Calculated properties

CoCrCl6 (space group R3)
functional: r2SCAN+U+rVV10
atomic volume: 21.2 Å³/atom

Ba2RuTaO6 (space group Fm-3m), (100) surface
functional: r2SCAN
E_surf: 1.28 J/m^2